Calculated properties

| compound | space group | case | functional | remark | result |
|---|---|---|---|---|---|
| Pt2Co3Si4 | #156 | - | PET-OMat-S (machine-learned potential) | - | C44 47.62 GPa; ν_H 0.433; longitudinal wave velocity of the polycrystalline aggregate 4.760 km s⁻¹; S-wave velocity of the polycrystalline material 1.641 km s⁻¹; Debye temperature from elastic wave velocities 230.6 K |
| GeGaBiSe | #156 | fixed GeGaSbSe cell | PET-OMat-S+D3(BJ) (machine-learned potential) | - | C44 17.99 GPa; ν_H 0.298 |
| Zr3Hf2S7Se3 | P3m1 | - | PET-OMAD-S+D3(BJ) (machine-learned potential) | - | C44 21.24 GPa; ν_H 0.216 |
| BaBi | #187 | - | PET-MAD-S 1.6 (machine-learned potential) | doubtful | C44 18.30 GPa; ν_H 0.233; longitudinal wave velocity of the polycrystalline aggregate 2.906 km s⁻¹; S-wave velocity of the polycrystalline material 1.714 km s⁻¹; Debye temperature from elastic wave velocities 159.0 K |
| Cd4ZnSTe4 | #160 | - | PET-OMAD-S (machine-learned potential) | - | C44 13.12 GPa; ν_H 0.344; longitudinal wave velocity of the polycrystalline aggregate 3.371 km s⁻¹; S-wave velocity of the polycrystalline material 1.644 km s⁻¹; Debye temperature from elastic wave velocities 175.1 K |
| RbKNaP | #186 | - | PET-MAD-S 1.6 (machine-learned potential) | - | C44 10.80 GPa; ν_H 0.235; longitudinal wave velocity of the polycrystalline aggregate 3.597 km s⁻¹; S-wave velocity of the polycrystalline material 2.117 km s⁻¹; Debye temperature from elastic wave velocities 218.9 K |
| Nb3Si2 | P4/mbm | - | PET-OMat-S (machine-learned potential) | - | C44 109.8 GPa; ν_H 0.286; longitudinal wave velocity of the polycrystalline aggregate 6.720 km s⁻¹; S-wave velocity of the polycrystalline material 3.678 km s⁻¹; Debye temperature from elastic wave velocities 483.6 K |
| Ca2IrO4 | I4/mmm | - | SevenNet-l3i5 (machine-learned potential) | - | C44 48.17 GPa; ν_H 0.346; longitudinal wave velocity of the polycrystalline aggregate 6.056 km s⁻¹; S-wave velocity of the polycrystalline material 2.938 km s⁻¹; Debye temperature from elastic wave velocities 416.9 K |